First-principles data

Ni8AgCu4Sn3 (Pmmm), Cd substituting for Sn (site 1 of 2), 1 in 6 by HSE06 hybrid DFT (remark: doubtful: it includes the strain energy of another functional's geometry) -> substitution energy 1.08 eV
2H-molybdenum ditelluride (P63/mmc), titanium substitutional on molybdenum, 1 out of 8 by PET-OMat-S (machine-learned potential) (remark: doubtful: it includes the strain energy of another functional's geometry) -> substitution energy -0.63 eV
TaNbMo2C2 (P3m1), scandium substitutional on tantalum, 1 out of 4 by r2SCAN+D3(BJ) -> substitution energy 0.00 eV
purple plague (AuAl2) (Fm-3m), nickel substitutional on gold, 1 out of 8 by WC (remark: doubtful: it includes the strain energy of another functional's geometry) -> substitution energy 0.01 eV
Ba3SrNb2O9 (P-3m1), carbon substitutional on oxygen (6-fold site), 1 out of 18 by MACE-MPA-0+D3(BJ) (machine-learned potential) -> substitution energy 7.53 eV
Ca2Pt2In3Ga (Cm), yttrium substitutional on calcium (next to 3 Ga, 7 In and 3 Pt), 1 out of 8 by HSE06 hybrid DFT -> substitution energy -0.48 eV
Ga2Al4As5Sb (R3), silicon substitutional on gallium (next to 4 As), 1 out of 8 by r2SCAN meta-GGA (remark: doubtful) -> substitution energy 1.81 eV
vacancy-ordered double perovskite cesium tellurium bromide, chlorine substitutional on bromine, 1 out of 24 by SevenNet-0+D3(BJ) (machine-learned potential) -> substitution energy -0.23 eV
Cu17In2 (R-3m), lithium substitutional on copper (14-fold site), 1 out of 34 by r2SCAN+rVV10 (remark: doubtful: it includes the strain energy of another functional's geometry) -> substitution energy -0.38 eV
hcp Fe (P63/mmc), Si substituting for Fe, 1 in 36 by PET-OMat-S (machine-learned potential) -> substitution energy -0.88 eV
MnCoPd3Ni3 (P4mm), zinc substitutional on nickel (next to 2 Co, 2 Mn, 6 Ni and 2 Pd), 1 out of 12 by MACE-MPA-0 (machine-learned potential) -> substitution energy -0.42 eV
Ti2NbPd8 (P-1), gold substitutional on palladium (site 1 of 4), 1 out of 24 by MACE-MPA-0 (machine-learned potential) -> substitution energy 0.29 eV